β-Si3N4(0001) surface terminated with 6.0 NH2 and 6.0 NH per nm², band of the Si-N stretch of NH2 bonded to Hf and Si (the higher in wavenumber of 2 such; one mode per cell) at the reacting site after the step N-H* + N-Hf(NH2)3* → (N)2Hf(NH2)2* + NH3 (earlier: HfCl4 binds at N-H and loses Cl as HCl, then NH3 replaces the grafted group's Cl with NH2, releasing HCl (three times)), lateral cell size 1.5 nm² by DFT (PBEsol) (remark: the product may have lower forms) -> avg. bond length (stretching bonds) 1.757 angstrom
rhombohedral lanthanum aluminium oxide, Si-N pair (Si_Al–N_O), charge state +4, C1 symmetry by DFT (r2SCAN) -> average Si–O bond length over 3 bonds to the defect Si 1.602 angstrom, average N–O bond length over 2 bonds to the defect N 1.458 angstrom, total spin magnetic moment 0 μB
V_N–2H complex near the interface of Si3N4 on the polar Al0.25Ga0.75N faces, 1.2 Å on the a-Si3N4 side of interface 1, Al0.25Ga0.75N(0001) metal face by hybrid DFT (HSE06) (remark: one site in one model; a metastable level; the glass itself may hold the carrier; this method missed its lab check) -> E(+2/+1) − EV, with EV of Al0.25Ga0.75N 0.94 eV
monoclinic ZrO2(-111) hydroxylated to 4.5 bridged OH groups/nm², C atom (bonded to 2 H, N and C; one of 3 alike) of intact adsorbed NEt3, coverage = 0.75/nm2 by r²SCAN+rVV10 -> shortest C-H bond distance 1.09 angstrom, length of the longest carbon–hydrogen bond 1.10 angstrom, C–N bond length 1.47 angstrom, bond length d(C-C) 1.51 angstrom, height above the topmost non-hydrogen atom of the adsorbate-free surface 1.8 angstrom